Relaxed structures from a DFT study of interstitial Re in Al6Re (Cmcm)

They can include metastable forms and reference structures, such as a clean host or a free molecule. Learned potentials proposed many of the starting structures, and made any amorphous part.

A periodic cell (Al96Re17), relaxed in r2SCAN:
113
Lattice="0 13.1459 0 -7.59 6.573 -8.9986 -7.59 -6.573 8.9986" pbc="T T T"
Al -7.593 8.294 -8.773
Al -7.596 12.386 -7.989
Al -7.606 5.75 -7.783
Re -7.583 10.086 -6.829
Al -8.974 14.507 -6.792
Al -6.214 14.512 -6.77
Re -7.589 16.664 -6.699
Al -6.185 7.893 -6.455
Al -8.945 7.872 -6.445
Al -7.594 12.214 -5.359
Al -7.572 5.514 -5.148
Al -10.087 6.456 -4.494
Al -8.898 9.88 -4.506
Al -6.247 9.863 -4.497
Al -10.049 13.204 -4.499
Al -5.15 13.172 -4.523
Al -6.253 16.322 -4.479
Al -8.954 16.354 -4.482
Al -5.093 6.561 -4.444
Al -11.289 10.804 -3.759
Al -7.595 7.528 -3.683
Al -11.427 4.1 -3.569
Al -3.777 4.166 -3.603
Al -3.835 10.739 -3.606
Al -7.607 14.007 -3.579
Al -5.162 1.944 -2.258
Al -8.955 5.215 -2.269
Al -6.237 5.219 -2.303
Re -11.393 6.297 -2.285
Re -3.793 6.316 -2.26
Al -10.017 8.488 -2.309
Re -7.588 9.595 -2.257
Al -8.963 11.807 -2.256
Al -6.237 11.79 -2.258
Re -11.428 12.857 -2.251
Re -3.863 12.874 -2.287
Al -10.08 1.928 -2.241
Al -2.401 1.882 -2.185
Re -7.596 3.006 -2.25
Al -12.771 8.518 -2.189
Al -5.163 8.51 -2.216
Al -2.417 8.532 -2.201
Al -12.919 1.786 -1.982
Al -7.592 7.434 -0.957
Al -11.3 10.665 -1.027
Al -7.572 0.873 -0.903
Al -11.261 4.164 -0.925
Al -3.907 4.168 -0.946
Al -3.81 10.763 -0.908
Al -13.761 3.811 -0.076
Al -1.431 3.78 -0.072
Al -13.881 10.318 -0.056
Al -2.315 13.075 -0.129
Al -10.053 0.038 -0.003
Al -8.922 3.215 -0.001
Al -6.259 3.277 -0.01
Al -12.734 6.46 -0.024
Al -2.437 6.512 -0.015
Al -10.072 6.648 -0.035
Al -5.126 6.557 -0.019
Al -8.929 9.828 0.004
Al -6.269 9.876 -0.004
Al -1.301 9.95 0.017
Al -5.08 13.141 -0.024
Al -12.648 12.979 0.123
Al -3.676 2.394 0.837
Al -3.789 8.93 0.804
Al -11.468 2.417 0.902
Al -7.609 5.704 0.884
Al -11.455 9.07 0.932
Al -7.595 12.264 0.908
Al -6.196 1.342 2.127
Re -3.734 0.256 2.19
Al -8.952 1.356 2.245
Re -7.586 3.553 2.209
Al -5.169 4.645 2.236
Al -10.001 4.672 2.173
Re -3.795 6.85 2.23
Re -11.394 6.878 2.216
Al -8.965 7.938 2.229
Al -6.224 7.939 2.159
Al -5.168 11.231 2.234
Re -11.382 0.277 2.279
Al -12.738 4.666 2.338
Al -2.434 4.662 2.337
Re -7.585 10.135 2.262
Al -9.991 11.229 2.274
Al -2.418 11.182 2.26
Al -12.741 11.194 2.429
Al -3.766 2.385 3.53
Al -3.786 9.05 3.484
Al -7.547 -0.879 3.62
Al -11.339 2.438 3.581
Al -7.527 5.678 3.58
Al -11.366 8.98 3.607
Al -6.242 3.062 4.386
Al -5.106 6.813 4.45
Al -10.033 0.028 4.499
Al -5.131 0.146 4.463
Al -8.908 3.335 4.464
Al -10.071 6.579 4.457
Al -6.252 9.675 4.52
Al -8.897 9.824 4.528
Al -7.616 0.877 5.473
Al -7.615 7.372 5.502
Al -6.05 5.015 6.118
Al -6.231 -1.357 6.57
Al -9.086 5.211 6.595
Al -8.939 -1.323 6.664
Re -7.596 3.086 6.745
Re -7.607 -3.6 6.826
Re -7.187 6.328 7.847
Al -7.567 1.019 8.194

A periodic cell (Al96Re17), relaxed in r2SCAN:
113
Lattice="0 13.1459 0 -7.59 6.573 -8.9986 -7.59 -6.573 8.9986" pbc="T T T"
Al -7.666 12.251 -8.107
Al -7.618 18.819 -8.15
Al -8.975 7.945 -6.795
Al -6.215 7.934 -6.799
Re -7.58 10.115 -6.758
Al -6.22 14.484 -6.838
Re -7.619 16.706 -6.769
Al -8.947 14.491 -6.653
Al -7.618 5.759 -5.488
Al -7.579 12.244 -5.407
Al -6.12 3.537 -4.506
Al -10.05 6.641 -4.498
Al -8.927 9.83 -4.501
Al -6.266 9.826 -4.51
Al -10.041 13.052 -4.517
Al -5.113 13.066 -4.522
Al -8.847 16.434 -4.508
Al -5.177 6.721 -4.449
Al -11.381 4.24 -3.736
Al -7.552 14.058 -3.663
Al -7.609 7.411 -3.555
Al -3.791 10.685 -3.594
Al -11.381 10.662 -3.518
Al -3.785 3.84 -2.668
Al -12.771 1.925 -2.35
Al -9.991 1.924 -2.35
Re -7.529 3.02 -2.277
Al -8.953 5.189 -2.307
Re -11.381 6.279 -2.251
Al -5.172 8.527 -2.297
Al -2.409 8.527 -2.297
Re -7.61 9.582 -2.258
Al -8.958 11.785 -2.263
Re -3.791 12.799 -2.268
Re -11.381 12.865 -2.274
Re -3.79 6.318 -2.225
Al -12.73 8.504 -2.213
Al -10.032 8.504 -2.213
Al -6.225 11.762 -2.237
Al -5.218 1.748 -2.108
Al -2.361 1.745 -2.107
Al -6.206 5.262 -2.096
Al -11.38 4.054 -1.041
Al -7.623 0.877 -0.934
Al -7.679 7.448 -0.896
Al -3.791 10.669 -0.923
Al -11.381 10.859 -0.732
Al -3.791 4.741 -0.111
Al -12.707 0.072 -0.035
Al -10.054 0.072 -0.035
Al -13.855 3.311 -0.042
Al -8.907 3.31 -0.042
Al -6.227 3.266 0.003
Al -1.354 3.266 0.003
Al -12.742 6.342 -0.001
Al -10.02 6.343 -0.001
Al -5.176 6.948 -0.035
Al -2.406 6.949 -0.035
Al -13.866 9.821 -0.022
Al -8.896 9.821 -0.022
Al -6.233 9.793 0
Al -1.348 9.793 0
Al -5.121 13.076 0.014
Al -2.461 13.075 0.015
Al -11.381 8.644 0.474
Al -3.791 2.302 0.71
Al -7.554 12.246 0.849
Al -11.381 2.438 0.909
Al -7.505 5.678 0.892
Al -3.791 9.094 1.075
Al -12.831 11.198 1.999
Al -9.931 11.198 1.999
Re -11.381 0.279 2.24
Al -8.957 1.361 2.2
Al -6.197 1.372 2.204
Re -7.591 3.542 2.241
Al -12.76 4.61 2.25
Al -10.001 4.61 2.25
Re -11.381 6.798 2.218
Re -3.791 6.8 2.189
Al -8.951 7.911 2.16
Re -7.552 10.133 2.23
Re -3.791 0.269 2.257
Al -5.182 4.599 2.296
Al -2.399 4.599 2.296
Al -6.224 7.918 2.346
Al -5.156 11.219 2.303
Al -2.425 11.219 2.304
Al -11.381 8.928 3.381
Al -7.553 -0.813 3.51
Al -11.381 2.416 3.548
Al -3.791 2.46 3.512
Al -7.592 5.671 3.591
Al -3.791 8.825 3.754
Re -11.381 -1.926 4.039
Al -9.051 -3.034 4.491
Al -9.994 0.148 4.549
Al -5.121 0.068 4.501
Al -8.906 3.253 4.488
Al -6.245 3.257 4.497
Al -10.058 6.492 4.476
Al -5.131 6.479 4.482
Al -6.325 9.861 4.49
Al -7.619 7.485 5.336
Al -7.563 0.838 5.444
Re -7.644 -3.552 6.722
Al -6.217 -1.385 6.691
Re -7.562 3.009 6.741
Al -6.213 5.212 6.736
Al -8.947 5.189 6.761
Al -8.963 -1.309 6.904
Al -7.548 -5.695 8.065
Al -7.492 0.876 8.104

A periodic cell (Al96Re17), relaxed in r2SCAN:
113
Lattice="0 13.1459 0 -7.59 6.573 -8.9986 -7.59 -6.573 8.9986" pbc="T T T"
Al -7.533 12.257 -8.112
Al -7.602 18.886 -8.103
Re -7.603 10.133 -6.751
Al -8.98 14.519 -6.779
Al -8.967 7.948 -6.739
Al -6.228 7.933 -6.725
Al -6.209 14.522 -6.681
Re -7.602 16.726 -6.744
Al -7.602 5.718 -5.416
Al -7.685 12.289 -5.449
Al -5.226 12.854 -4.557
Al -6.252 3.326 -4.518
Al -10.061 6.605 -4.498
Al -5.128 6.6 -4.511
Al -8.931 9.852 -4.494
Al -6.278 9.886 -4.506
Al -10.05 13.202 -4.488
Al -8.928 16.368 -4.523
Al -3.793 4.23 -3.867
Al -7.609 7.449 -3.59
Al -7.592 13.974 -3.567
Al -11.262 4.177 -3.541
Al -11.39 10.682 -3.526
Al -3.919 10.527 -3.405
Al -12.769 1.909 -2.403
Al -5.182 1.946 -2.251
Re -7.588 3.003 -2.281
Al -6.212 5.196 -2.331
Re -3.796 6.292 -2.269
Re -3.795 12.886 -2.335
Al -10.038 1.918 -2.216
Al -8.946 5.235 -2.196
Re -11.356 6.335 -2.222
Al -5.194 8.445 -2.189
Al -12.754 8.498 -2.248
Al -10.001 8.51 -2.243
Al -2.423 8.481 -2.164
Re -7.587 9.574 -2.246
Al -8.98 11.755 -2.219
Al -6.245 11.798 -2.193
Re -11.378 12.839 -2.24
Al -2.422 2.016 -1.998
Al -3.786 4.125 -1.027
Al -7.589 0.908 -0.877
Al -7.542 7.425 -0.897
Al -11.363 4.254 -0.817
Al -11.39 10.67 -0.846
Al -3.81 10.852 -0.788
Al -12.747 13.103 -0.05
Al -2.451 0.025 -0.007
Al -5.121 0.05 -0.038
Al -13.848 3.181 -0.014
Al -8.885 3.248 -0.048
Al -6.25 3.388 -0.025
Al -1.29 3.352 0.009
Al -5.1 6.392 -0.031
Al -2.464 6.511 0.011
Al -10.039 6.733 0.035
Al -12.673 6.75 0.038
Al -13.831 9.838 0.017
Al -6.252 9.91 -0.021
Al -1.32 9.918 0.013
Al -10.069 13.098 -0.007
Al -8.92 9.758 0.072
Al -11.389 2.339 0.803
Al -7.609 12.17 0.779
Al -3.776 2.453 0.882
Al -3.782 8.956 0.869
Al -7.662 5.734 0.994
Al -11.322 9.089 1.26
Al -6.249 7.902 1.774
Al -10.056 4.565 1.955
Al -8.989 1.4 2.139
Al -12.782 4.614 2.136
Re -11.398 0.271 2.232
Re -3.792 0.314 2.22
Al -6.205 1.395 2.199
Re -7.596 3.553 2.227
Al -2.448 4.649 2.235
Re -3.811 6.852 2.247
Al -5.155 11.284 2.168
Al -5.2 4.662 2.299
Re -11.413 6.8 2.269
Re -7.536 10.147 2.331
Al -12.765 11.229 2.264
Al -9.995 11.216 2.303
Al -2.434 11.235 2.289
Al -8.967 7.836 2.652
Al -7.676 -0.663 3.392
Al -11.405 2.472 3.494
Al -3.804 2.446 3.57
Al -4.077 9.02 3.596
Al -7.539 5.591 3.788
Al -10.181 5.754 4.282
Al -6.805 8.418 4.272
Al -5.117 0.018 4.494
Al -10.059 0.183 4.505
Al -8.957 3.146 4.479
Al -6.281 3.211 4.5
Al -5.042 6.46 4.514
Al -11.023 8.194 4.489
Al -8.919 -3.265 4.586
Al -6.243 -2.411 4.681
Al -7.552 0.79 5.493
Re -8.546 7.193 5.456
Al -6.31 5.259 6.591
Al -8.978 -1.37 6.709
Al -9.026 5.071 6.747
Re -7.522 -3.482 6.753
Re -7.594 2.975 6.762
Al -6.214 -1.268 7.069
Al -7.631 -5.755 7.898
Al -7.618 0.924 8.18

A periodic cell (Al96Re17), relaxed in r2SCAN:
113
Lattice="0 13.1459 0 -7.59 6.573 -8.9986 -7.59 -6.573 8.9986" pbc="T T T"
Al -7.572 12.26 -8.099
Al -7.637 18.87 -8.082
Al -8.979 7.931 -6.815
Al -8.959 14.523 -6.788
Re -7.589 10.12 -6.75
Re -7.575 16.728 -6.733
Al -6.178 14.547 -6.574
Al -6.205 7.895 -6.542
Al -7.854 5.712 -5.402
Al -7.689 12.278 -5.449
Re -5.445 5.817 -4.772
Al -10.089 6.631 -4.481
Al -8.891 9.729 -4.51
Al -6.262 10.033 -4.494
Al -5.183 12.765 -4.549
Al -10.072 13.204 -4.487
Al -8.947 16.353 -4.489
Al -6.279 3.382 -4.443
Al -4.428 7.979 -4.241
Al -3.832 4.149 -3.632
Al -7.185 7.431 -3.637
Al -3.796 10.569 -3.569
Al -11.384 10.729 -3.621
Al -7.559 13.979 -3.592
Al -11.413 4.097 -3.49
Al -5.212 1.92 -2.252
Al -6.277 5.169 -2.332
Re -11.412 6.304 -2.255
Re -3.827 6.345 -2.269
Al -12.766 8.495 -2.279
Al -10.003 8.482 -2.292
Al -8.978 11.747 -2.297
Re -3.801 12.88 -2.316
Al -12.777 1.917 -2.237
Al -10.045 1.906 -2.205
Al -2.419 1.934 -2.223
Re -7.642 2.951 -2.229
Al -9.018 5.176 -2.216
Al -2.409 8.489 -2.185
Re -7.589 9.559 -2.241
Al -6.233 11.758 -2.177
Re -11.41 12.841 -2.248
Al -5.16 8.582 -1.83
Al -7.603 7.374 -0.99
Al -7.628 0.839 -0.902
Al -3.819 4.165 -0.937
Al -11.416 10.65 -0.921
Al -3.79 10.821 -0.829
Al -11.393 4.334 -0.714
Al -2.494 0.028 -0.015
Al -13.873 3.215 0.014
Al -8.941 3.257 -0.023
Al -6.281 3.305 -0.019
Al -1.351 3.319 0.005
Al -5.139 6.488 0.01
Al -2.483 6.503 0.012
Al -12.736 6.739 0.01
Al -10.062 6.743 -0.025
Al -13.852 9.744 0.005
Al -8.948 9.783 -0.004
Al -1.324 9.888 0.025
Al -10.055 12.971 -0.021
Al -12.768 13.066 -0.013
Al -5.145 13.136 -0.027
Al -6.317 9.924 0.054
Al -11.398 2.137 0.458
Al -3.832 8.92 0.831
Al -3.813 2.418 0.875
Al -7.577 5.721 0.899
Al -7.578 12.221 0.878
Al -11.351 9.068 1.121
Al -9.923 4.857 1.977
Al -12.693 11.193 1.988
Al -8.86 1.229 2.085
Al -12.717 4.611 2.111
Re -11.332 0.344 2.238
Re -3.844 0.278 2.224
Re -7.638 3.547 2.241
Al -5.176 4.63 2.248
Al -6.238 7.934 2.234
Al -10.006 11.219 2.196
Al -5.171 11.204 2.232
Al -2.457 11.216 2.216
Al -6.204 1.382 2.252
Al -2.438 4.632 2.259
Re -3.807 6.847 2.261
Re -11.405 6.861 2.266
Re -7.612 10.123 2.268
Al -9.009 7.951 2.439
Al -10.853 2.733 2.99
Al -3.808 9.035 3.55
Al -7.567 -0.87 3.567
Al -3.795 2.405 3.57
Al -7.518 5.709 3.565
Al -11.399 8.448 4.257
Al -6.278 -3.288 4.512
Al -8.965 -3.207 4.529
Al -10.077 -0.294 4.452
Al -5.135 -0.026 4.499
Al -6.268 3.225 4.485
Al -10.015 6.226 4.456
Al -5.13 6.604 4.506
Al -8.879 3.501 4.554
Al -7.614 0.841 5.419
Al -7.66 7.478 5.352
Al -6.232 5.189 6.676
Re -7.594 -3.572 6.766
Al -8.993 -1.38 6.771
Al -6.226 -1.37 6.803
Re -7.613 2.991 6.755
Al -8.958 5.22 6.835
Al -7.625 -5.737 8.037
Al -7.624 0.84 8.085

A periodic cell (Al96Re17), relaxed in r2SCAN:
113
Lattice="0 13.1459 0 -7.59 6.573 -8.9986 -7.59 -6.573 8.9986" pbc="T T T"
Al -7.604 8.264 -8.799
Al -7.594 12.357 -8.102
Al -7.638 5.788 -7.713
Re -7.603 10.063 -6.859
Al -6.195 14.441 -6.751
Re -7.605 16.599 -6.796
Al -8.998 14.437 -6.737
Al -9.002 7.892 -6.451
Al -6.239 7.863 -6.469
Al -7.59 12.217 -5.445
Al -7.611 5.414 -5.106
Al -10.102 6.526 -4.469
Al -5.095 6.451 -4.516
Al -8.936 9.88 -4.521
Al -6.291 9.883 -4.53
Al -10.04 13.117 -4.55
Al -5.126 13.147 -4.52
Al -8.939 16.265 -4.531
Al -6.231 16.285 -4.532
Al -7.6 7.525 -3.742
Al -3.894 10.737 -3.731
Al -3.768 4.09 -3.605
Al -11.416 4.157 -3.642
Al -11.361 10.709 -3.624
Al -7.58 13.964 -3.606
Al -10.02 1.931 -2.291
Al -5.11 1.905 -2.263
Re -7.59 2.986 -2.302
Al -8.958 5.198 -2.33
Al -6.23 5.196 -2.312
Re -11.411 6.298 -2.282
Re -3.785 6.278 -2.305
Al -10.039 8.493 -2.261
Al -5.164 8.468 -2.33
Re -7.602 9.575 -2.28
Al -8.946 11.768 -2.27
Al -6.229 11.787 -2.277
Re -3.755 12.835 -2.277
Re -11.31 12.863 -2.326
Al -12.771 1.864 -2.226
Al -12.82 8.509 -2.086
Al -2.374 8.476 -2.107
Al -2.288 1.778 -2.041
Al -11.275 4.148 -0.98
Al -3.93 4.143 -0.959
Al -7.597 7.398 -1.003
Al -3.933 10.658 -1.024
Al -7.611 0.865 -0.93
Al -11.343 10.762 -0.937
Al -12.866 13.055 -0.162
Al -13.758 3.754 -0.103
Al -1.426 3.789 -0.108
Al -10.069 6.557 -0.05
Al -5.116 6.61 -0.062
Al -13.907 10.423 -0.093
Al -1.379 10.455 -0.107
Al -10.109 13.15 -0.053
Al -5.136 0.018 -0.027
Al -6.27 3.213 -0.035
Al -8.927 3.257 -0.042
Al -12.768 6.477 -0.034
Al -2.433 6.469 -0.044
Al -8.922 9.835 -0.022
Al -6.272 9.809 -0.013
Al -2.536 13.011 0.087
Al -11.501 2.383 0.812
Al -11.463 8.924 0.773
Al -3.73 2.409 0.879
Al -7.589 5.695 0.875
Al -3.719 9.032 0.898
Al -7.6 12.254 0.89
Al -8.994 1.324 2.104
Al -8.965 7.929 2.129
Re -11.462 0.244 2.163
Re -3.796 0.263 2.25
Al -6.234 1.336 2.209
Re -7.603 3.528 2.183
Al -10.007 4.626 2.221
Al -5.199 4.645 2.167
Re -11.38 6.833 2.202
Re -3.816 6.848 2.194
Al -6.234 7.924 2.191
Re -7.607 10.128 2.243
Al -10.015 11.231 2.207
Al -12.75 4.649 2.293
Al -2.452 4.651 2.289
Al -12.774 11.168 2.278
Al -5.208 11.225 2.255
Al -2.46 11.165 2.413
Al -11.413 2.382 3.492
Al -3.839 2.425 3.55
Al -11.389 9.033 3.45
Al -7.632 -0.855 3.616
Al -7.644 5.63 3.578
Al -3.824 8.958 3.573
Al -10.046 0.154 4.448
Al -8.931 2.986 4.385
Al -5.112 6.602 4.423
Al -10.079 6.796 4.419
Al -5.169 0.065 4.484
Al -6.283 3.237 4.451
Al -8.934 9.664 4.491
Al -6.292 9.784 4.495
Al -7.581 7.341 5.487
Al -7.582 0.796 5.649
Al -9.125 5.005 6.062
Al -8.958 -1.41 6.527
Al -6.089 5.208 6.472
Al -6.24 -1.39 6.601
Re -7.595 3.087 6.747
Re -7.58 -3.654 6.804
Re -7.955 6.236 7.853
Al -7.619 1.562 8.826

A periodic cell (Al96Re17), relaxed in r2SCAN:
113
Lattice="0 13.1459 0 -7.59 6.573 -8.9986 -7.59 -6.573 8.9986" pbc="T T T"
Al -7.59 12.123 -8.276
Al -7.59 18.904 -8.034
Al -8.981 7.897 -6.818
Al -6.198 7.897 -6.818
Al -8.955 14.517 -6.827
Al -6.224 14.518 -6.825
Re -7.59 16.714 -6.78
Re -7.589 10.098 -6.712
Al -7.589 12.392 -5.598
Al -7.59 5.601 -5.232
Al -10.026 6.566 -4.526
Al -5.153 6.563 -4.526
Al -8.974 10.247 -4.489
Al -6.204 10.245 -4.487
Al -10.032 13.093 -4.523
Al -5.147 13.091 -4.522
Al -8.919 16.37 -4.539
Al -6.259 16.377 -4.536
Al -7.588 8.038 -4.411
Al -11.425 4.177 -3.591
Al -3.76 4.174 -3.586
Al -11.48 10.749 -3.63
Al -3.703 10.743 -3.624
Al -7.589 13.967 -3.6
Al -9.025 5.034 -2.419
Al -6.169 5.056 -2.411
Al -10.017 8.571 -2.433
Al -5.183 8.551 -2.421
Al -12.757 1.938 -2.26
Al -10.023 1.914 -2.286
Al -5.155 1.914 -2.284
Al -2.422 1.937 -2.26
Re -7.588 2.951 -2.255
Re -7.593 9.616 -2.298
Re -11.409 12.881 -2.265
Re -3.771 12.88 -2.265
Re -11.325 6.32 -2.246
Re -3.851 6.318 -2.247
Al -12.756 8.485 -2.215
Al -2.43 8.488 -2.217
Al -8.972 11.825 -2.225
Al -6.209 11.825 -2.226
Al -7.63 7.139 -1.854
Al -11.409 10.709 -0.969
Al -3.772 10.708 -0.967
Al -7.589 0.837 -0.928
Al -11.353 4.21 -0.861
Al -3.83 4.211 -0.859
Al -8.978 10.018 -0.073
Al -6.205 10.021 -0.074
Al -13.84 3.205 -0.006
Al -8.912 3.217 -0.001
Al -6.267 3.221 -0.001
Al -1.34 3.204 -0.006
Al -12.646 6.586 -0.014
Al -2.534 6.587 -0.015
Al -9.921 6.84 -0.013
Al -5.262 6.833 -0.019
Al -13.85 9.939 -0.024
Al -1.331 9.938 -0.025
Al -12.726 13.129 -0.022
Al -10.065 13.125 -0.013
Al -5.115 13.123 -0.012
Al -2.454 13.128 -0.022
Re -7.588 7.946 0.437
Al -11.378 2.396 0.885
Al -3.801 2.395 0.883
Al -7.591 12.288 0.928
Al -11.418 9.059 0.967
Al -3.765 9.056 0.965
Al -7.587 5.654 1.093
Al -12.746 4.644 2.13
Al -2.433 4.643 2.13
Re -11.379 0.268 2.235
Re -3.8 0.268 2.235
Al -8.969 1.336 2.228
Al -6.21 1.336 2.225
Re -11.418 6.859 2.246
Re -3.761 6.858 2.246
Re -7.589 10.15 2.236
Re -7.59 3.525 2.258
Al -10.019 4.637 2.313
Al -5.16 4.636 2.314
Al -12.774 11.243 2.272
Al -10.014 11.232 2.276
Al -5.166 11.232 2.277
Al -2.406 11.243 2.272
Al -9.038 7.924 2.477
Al -6.14 7.923 2.478
Al -7.589 -0.836 3.567
Al -11.464 2.404 3.584
Al -3.715 2.404 3.584
Al -11.416 8.972 3.627
Al -3.763 8.97 3.627
Al -7.589 5.374 3.997
Al -8.917 -3.201 4.511
Al -6.264 -3.202 4.511
Al -10.064 0.033 4.517
Al -5.116 0.037 4.518
Al -8.951 3.073 4.478
Al -6.23 3.07 4.477
Al -10.075 6.543 4.498
Al -5.104 6.547 4.498
Al -7.591 7.584 5.208
Al -7.592 0.78 5.516
Re -7.59 -3.556 6.75
Re -7.59 3.003 6.728
Al -8.939 5.228 6.687
Al -6.242 5.229 6.687
Al -8.98 -1.351 6.827
Al -6.2 -1.349 6.825
Al -7.59 -5.759 7.994
Al -7.591 0.964 8.211

A periodic cell (Al96Re17), relaxed in r2SCAN:
113
Lattice="0 13.1459 0 -7.59 6.573 -8.9986 -7.59 -6.573 8.9986" pbc="T T T"
Al -7.544 18.798 -8.147
Al -7.601 12.3 -8.038
Al -8.946 14.522 -6.791
Re -7.521 16.69 -6.76
Al -8.951 7.926 -6.747
Al -6.217 7.948 -6.721
Re -7.602 10.128 -6.742
Al -6.199 14.448 -6.58
Al -7.616 5.687 -5.418
Al -7.672 12.262 -5.379
Al -6.22 3.299 -4.481
Al -10.047 6.492 -4.519
Al -5.114 6.634 -4.469
Al -8.888 9.89 -4.506
Al -6.226 9.918 -4.484
Al -5.169 12.762 -4.519
Al -10.012 13.367 -4.485
Al -8.9 16.4 -4.526
Al -11.374 11.066 -4.009
Al -3.783 4.262 -3.774
Al -11.374 4.126 -3.575
Al -7.547 7.465 -3.636
Al -7.498 14.033 -3.593
Al -3.783 10.617 -3.409
Al -12.823 8.513 -2.485
Al -9.924 8.513 -2.485
Al -8.95 5.204 -2.284
Al -6.19 5.193 -2.28
Re -7.545 9.577 -2.254
Al -8.944 11.799 -2.323
Re -11.374 12.912 -2.266
Re -3.784 12.911 -2.295
Al -12.753 1.955 -2.234
Al -9.994 1.955 -2.235
Al -5.175 1.967 -2.188
Al -2.392 1.966 -2.188
Re -7.585 3.022 -2.243
Re -11.374 6.285 -2.244
Re -3.784 6.295 -2.226
Al -5.149 8.491 -2.18
Al -2.419 8.491 -2.181
Al -6.217 11.792 -2.138
Al -11.373 10.782 -1.102
Al -3.783 4.105 -0.972
Al -7.546 7.378 -0.974
Al -7.584 0.893 -0.894
Al -11.373 4.148 -0.936
Al -3.783 10.886 -0.73
Re -11.374 8.49 -0.445
Al -12.696 0.072 -0.007
Al -10.051 0.073 -0.008
Al -5.124 0.085 -0.002
Al -2.443 0.086 -0.002
Al -13.848 3.312 0.004
Al -8.898 3.31 0.005
Al -6.238 3.308 0.013
Al -1.329 3.307 0.014
Al -5.114 6.496 0.017
Al -2.453 6.497 0.017
Al -13.703 9.599 0.008
Al -9.044 9.598 0.008
Al -1.25 9.849 0.007
Al -6.317 9.85 0.006
Al -12.76 6.416 0.066
Al -9.987 6.417 0.065
Al -3.784 8.898 0.779
Al -11.374 2.453 0.921
Al -7.611 12.227 0.853
Al -3.783 2.475 0.996
Al -7.556 5.727 0.96
Al -11.369 9.297 1.847
Re -11.373 0.339 2.246
Re -3.783 0.273 2.241
Al -12.754 4.611 2.218
Al -9.991 4.611 2.217
Al -6.21 7.949 2.207
Re -7.635 10.117 2.238
Al -5.173 11.213 2.165
Al -2.393 11.213 2.164
Al -8.939 1.376 2.278
Al -6.206 1.352 2.252
Re -7.554 3.555 2.257
Al -5.132 4.634 2.302
Al -2.434 4.633 2.302
Re -11.373 6.82 2.29
Re -3.783 6.859 2.264
Al -12.801 -1.756 2.408
Al -9.944 -1.754 2.407
Al -8.955 7.874 2.421
Al -3.783 9.083 3.474
Al -7.54 -0.886 3.581
Al -11.373 2.469 3.592
Al -7.484 5.689 3.62
Al -3.783 2.279 3.783
Al -11.374 8.397 4.403
Al -8.937 -3.274 4.517
Al -5.11 -0.08 4.479
Al -10.044 0.061 4.53
Al -8.931 3.345 4.514
Al -6.269 3.316 4.492
Al -9.988 6.189 4.48
Al -5.144 6.795 4.514
Al -6.257 9.827 4.473
Al -7.61 0.892 5.363
Al -7.659 7.459 5.406
Al -8.968 -1.38 6.718
Al -6.208 -1.369 6.714
Re -7.613 3.004 6.744
Al -6.213 5.226 6.676
Re -7.573 -3.551 6.755
Al -8.94 5.22 6.861
Al -7.61 0.805 8.024
Al -7.572 -5.679 8.106

A periodic cell (Al96Re17), relaxed in r2SCAN:
113
Lattice="0 13.1459 0 -7.59 6.573 -8.9986 -7.59 -6.573 8.9986" pbc="T T T"
Al -7.604 12.241 -8.098
Al -7.598 18.846 -8.058
Al -8.976 7.937 -6.728
Al -6.239 7.927 -6.71
Re -7.609 10.149 -6.706
Al -9.034 14.511 -6.728
Al -6.251 14.499 -6.731
Re -7.618 16.707 -6.73
Al -7.606 5.675 -5.375
Al -7.625 12.308 -5.406
Al -5.121 6.533 -4.497
Al -10.081 6.58 -4.47
Al -8.945 9.87 -4.486
Al -6.267 9.869 -4.488
Al -10.12 13.208 -4.487
Al -5.117 13.193 -4.504
Al -8.947 16.378 -4.494
Al -6.264 16.401 -4.496
Al -3.769 10.783 -3.659
Al -3.712 4.129 -3.621
Al -7.601 7.465 -3.632
Al -7.631 14.012 -3.567
Al -11.322 4.157 -3.518
Al -11.407 10.677 -3.506
Al -12.895 1.799 -2.418
Re -7.605 3.002 -2.253
Al -6.227 5.176 -2.329
Re -3.784 6.255 -2.253
Re -7.603 9.586 -2.276
Al -6.239 11.809 -2.346
Al -2.363 1.836 -2.2
Al -10.063 1.937 -2.193
Al -5.175 1.93 -2.228
Al -8.957 5.212 -2.205
Re -11.394 6.3 -2.198
Al -12.77 8.484 -2.214
Al -10.019 8.485 -2.228
Al -5.176 8.476 -2.228
Al -2.442 8.482 -2.196
Al -8.966 11.786 -2.226
Re -11.35 12.848 -2.211
Re -3.847 12.872 -2.248
Al -3.718 4.048 -0.988
Al -7.576 7.413 -0.965
Al -3.757 10.721 -0.978
Al -7.579 0.903 -0.881
Al -11.416 4.146 -0.87
Al -11.389 10.747 -0.847
Al -5.097 6.196 -0.052
Al -6.239 10.155 -0.117
Al -12.717 0.04 0.009
Al -10.061 0.011 0.018
Al -2.485 0.005 0.009
Al -13.847 3.219 0.044
Al -8.926 3.291 0.011
Al -6.258 3.399 -0.012
Al -10.055 6.525 0.008
Al -2.506 6.591 0.04
Al -13.861 9.848 0.029
Al -8.896 9.818 -0.004
Al -1.337 9.906 0.018
Al -5.141 13.073 0.011
Al -1.33 3.255 0.053
Al -12.707 6.625 0.066
Al -7.647 5.673 0.927
Al -11.362 8.959 0.893
Al -3.783 9.028 0.898
Al -7.63 12.29 0.897
Al -11.374 2.425 0.957
Al -3.829 2.444 0.959
Al -6.235 8.003 1.275
Al -8.983 1.375 2.201
Al -8.936 7.899 2.151
Al -5.171 11.28 2.239
Re -11.4 0.259 2.263
Re -3.795 0.292 2.261
Al -6.215 1.362 2.258
Re -7.607 3.54 2.271
Al -10.028 4.618 2.328
Al -5.214 4.619 2.347
Al -12.776 4.667 2.264
Al -2.468 4.702 2.272
Re -11.355 6.848 2.28
Re -3.956 6.889 2.282
Re -7.559 10.147 2.258
Al -12.77 11.214 2.252
Al -10.003 11.2 2.268
Al -2.44 11.235 2.298
Al -7.677 -0.767 3.517
Al -11.409 9.015 3.547
Al -11.427 2.389 3.619
Al -3.81 2.401 3.636
Al -6.594 8.182 3.626
Al -3.914 9.048 3.605
Al -7.673 5.576 3.702
Al -5.159 -0.05 4.525
Al -10.051 0.143 4.526
Al -8.936 3.101 4.516
Al -6.279 3.208 4.541
Al -10.015 6.703 4.55
Al -8.818 9.553 4.516
Al -5.176 6.343 4.632
Al -6.276 -2.685 4.689
Al -7.556 0.818 5.5
Re -7.677 7.209 5.562
Al -8.976 5.212 6.635
Re -7.591 -3.514 6.825
Al -8.955 -1.352 6.753
Re -7.606 2.984 6.798
Al -6.294 5.255 6.798
Al -6.244 -1.302 7
Al -7.599 -5.701 8.163
Al -7.628 0.922 8.194
